{"compound": "adsorbed Co monomer on two Co monolayers grown pseudomorphically on Cu(100)", "method": "transition-state theory on r2SCAN+rVV10 with PBEsol's prefactor", "remark": "not checked against measurements; the added element's arrangement is assumed", "rate per path of hopping in the easiest direction (25 °C) [s⁻¹]": 0.47, "rate per path of hopping in the easiest direction (100 °C) [s⁻¹]": 180, "rate per path of hopping in the easiest direction (250 °C) [s⁻¹]": 160000, "rate per path of hopping in the easiest direction (400 °C) [s⁻¹]": 7.2e+06}
{"compound": "lone Cu adatom on two epitaxial Pd monolayers strained to the in-plane lattice of the underlying Ru(0001)", "method": "transition-state theory on RPBE with r2SCAN+rVV10's prefactor", "remark": "not checked against measurements; the added element's arrangement is assumed; only a scale, as the barrier is under 3 kT", "rate per path of hopping in the easiest direction (100 °C) [s⁻¹]": 1.3e+11, "rate per path of hopping in the easiest direction (250 °C) [s⁻¹]": 2.9e+11, "rate per path of hopping in the easiest direction (400 °C) [s⁻¹]": 4.5e+11}
{"compound": "isolated W adatom on W(110) biaxially compressed by 1.5%", "method": "transition-state theory on r2SCAN+rVV10", "remark": "not checked against measurements", "rate per path of hopping in the easiest direction (25 °C) [s⁻¹]": 0.00011, "rate per path of hopping in the easiest direction (100 °C) [s⁻¹]": 0.20, "rate per path of hopping in the easiest direction (250 °C) [s⁻¹]": 990, "rate per path of hopping in the easiest direction (400 °C) [s⁻¹]": 110000}